Calculated properties

We ran GGA-PBEsol on Al$_{Sn}$ in rutile stannic oxide (in the q = -1 charge state) and found that its interatomic separation r(Al-O) for the 4 O atoms closest to Al is 1.96 angstrom, its radial force constant k$_r$ between Al and each of its 4 nearest O neighbours is 2.0 eV/Å², its 5th to 6th shortest Al–O interatomic distance is 1.98 angstrom and its radial spring constant between aluminum and the 5th to 6th closest oxygen atoms is 1.3 eV/Å². When Al on Ga's site in α-Ga2O3 (space group R-3c) (neutral) is calculated with GGA-PBEsol, the interatomic separation r(Al-O) for the 3 O atoms closest to Al is 1.89 angstrom, the radial force constant k$_r$ between Al and each of its 3 nearest O neighbours is 4.7 eV/Å², the 4th to 6th shortest Al–O interatomic distance is 1.99 angstrom and the radial spring constant between aluminum and the 4th to 6th closest oxygen atoms is 1.3 eV/Å².